formula, symmetry, system, observed, functional, remark, result
rutile GeO2, #136, Ge-site Pd, -, G0W0@r²SCAN + r²SCAN relaxation energies, less sure for a partly filled d or f shell; the host's gap may be too narrow; not converged with the cell's size; not checked against measurements, charge-state transition level (0/−1) referenced to the VBM 3.40 eV
baddeleyite-type HfO2, -, "Y–F defect pair (Y_{Hf}–F_{O}), minimum-energy configuration at every charge state", -, HSE, not checked against measurements, "charge-state transition level (+1/0) referenced to the VBM 0.25 eV; pressure coefficient of the (+1/0) charge transition level with respect to the valence band edge 0 meV/GPa; d(EC − ET)/dp, +1/0 level 0 meV/GPa"
Aurivillius-phase SrBi2Ta2O9, Cmc21, Mn on Sr's site, -, HSE, less sure for a partly filled d or f shell; a charge may not be stable; the host's gap is unsure; this method missed its lab check, charge-state transition level (+3/+2) referenced to the VBM 0.47 eV; charge-state transition level (+3/+2) under the CBM 3.29 eV; charge-state transition level (+2/+1) referenced to the VBM 0.66 eV; charge-state transition level (+2/+1) under the CBM 3.10 eV
bromellite (BeO), -, "vacancy–B defect pair (V_{Be}–B_{Be}), minimum-energy configuration at every charge state", -, DD-r²SCAN, its two charges lie on unlike sites or axes; not checked against measurements, "charge-state transition level (+1/0) referenced to the VBM 2.39 eV; pressure coefficient of the (+1/0) charge transition level with respect to the valence band edge -3 meV/GPa; d(EC − ET)/dp, +1/0 level 54 meV/GPa"
C-type Y2O3, -, "Al–Al defect pair (Al_{Y}–Al_{Y}), minimum-energy configuration at every charge state", -, r²SCAN, not checked against measurements, "charge-state transition level (0/−1) referenced to the VBM 4.41 eV; pressure coefficient of the (0/-1) charge transition level with respect to the valence band edge 20 meV/GPa; d(EC − ET)/dp, 0/-1 level 7 meV/GPa"
wurtzite AlN, #186, "Al-site Li, net spin moment: 3 μB for charge +1, 2 μB for charge 0, metastable defect configuration for charge 0", -, r²SCAN, the spin is unsure; this method missed its lab check, charge-state transition level (+1/0) referenced to the VBM 0.06 eV; charge-state transition level (+1/0) under the CBM 4.84 eV
ordered Mg0.5Zn0.5O, #26, "Au interstitial, ordered alloy", -, r²SCAN with HSE06 band edges, "a lower state may be missing; spin-orbit coupling matters here, and is left out; less sure for a partly filled d or f shell; an unsure finite-size correction; the host's gap may be too narrow", charge-state transition level (+2/+1) referenced to the VBM 0.48 eV; charge-state transition level (+2/+1) under the CBM 3.38 eV
ordered Mg0.75Cd0.25Te, #215, "Ti interstitial, ordered alloy", -, r²SCAN+rVV10 with HSE06 band edges, "a lower state may be missing; spin-orbit coupling matters here, and is left out; less sure for a partly filled d or f shell; a charge may not be stable; an unsure finite-size correction; the host's gap may be too narrow", charge-state transition level (+3/+2) referenced to the VBM 0.20 eV; charge-state transition level (+3/+2) under the CBM 2.56 eV
diamond cubic Si, -, "Fe–Ga defect pair (Fe_{i}–Ga_{Si}), minimum-energy configuration at every charge state", -, HSE, -, "charge-state transition level (+1/0) referenced to the VBM 0.24 eV; pressure coefficient of the (+1/0) charge transition level with respect to the valence band edge -14 meV/GPa; d(EC − ET)/dp, +1/0 level -4 meV/GPa"
3C-SiC, -, "Si-site Be, overall spin moment 1 μB when the defect charge is -1, 0 μB when it is -2", "SiC (phase not stated): defect level above the valence band 0.42 eV (for Be, Hall mobility, acceptor, one of two levels of double acceptor, simplified analysis, Hall measurements)", HISS, this method missed its lab check, charge-state transition level (−1/−2) referenced to the VBM 1.58 eV; charge-state transition level (−1/−2) under the CBM 1.17 eV
galena (PbS), #225, Al interstitial, -, r²SCAN+rVV10 with HSE06 band edges + a hydrogenic model with r²SCAN's band mass, "a lower state may be missing; spin-orbit coupling matters here, and is left out; this method missed its lab check", charge-state transition level (+3/+2) referenced to the VBM 0.80 eV; charge-state transition level (+3/+2) under the CBM 0.01 eV; charge-state transition level (+2/+1) referenced to the VBM 0.80 eV; charge-state transition level (+2/+1) under the CBM 0.00 eV; charge-state transition level (+1/0) referenced to the VBM 0.80 eV; charge-state transition level (+1/0) under the CBM 0.00 eV
cubic GaAs, -, "Ga-site Na, overall spin moment 0 μB when the defect charge is 0, 1 μB when it is -1", -, HSE, the spin is unsure; may be a broken-symmetry spin state, charge-state transition level (0/−1) referenced to the VBM 0.20 eV; charge-state transition level (0/−1) under the CBM 1.15 eV
As substitutional at the Se site of freestanding single-layer 1T-HfSe2, -, -, -, dielectric-dependent range-separated hybrid r²SCAN, depends on the cell's size; one charge is never the lowest in HSE06 (negative U); such values missed their lab check, charge-state transition level (+1/0) referenced to the VBM 0.51 eV; charge-state transition level (+1/0) under the CBM 1.54 eV; defect level ε(+1/0) with respect to the vacuum level -5.98 eV
Ta3N5, Cmcm, interstitial K, -, r²SCAN with HSE06 band edges + a hydrogenic model with r²SCAN's band mass, a lower state may be missing, charge-state transition level (+1/0) referenced to the VBM 2.27 eV; charge-state transition level (+1/0) under the CBM 0.00 eV
Al2SbAs, P-4m2, "interstitial F, an ordered alloy", -, r²SCAN+rVV10 with HSE06 band edges, "not converged with the cell's size; a lower state may be missing; spin-orbit coupling matters here, and is left out", charge-state transition level (0/−1) referenced to the VBM 0.39 eV; charge-state transition level (0/−1) under the CBM 0.94 eV
sellaite (MgF2), -, F-site Br, -, G0W0@r²SCAN + r²SCAN relaxation energies, the host's gap may be too narrow; not converged with the cell's size; not checked against measurements, charge-state transition level (+1/0) referenced to the VBM 3.98 eV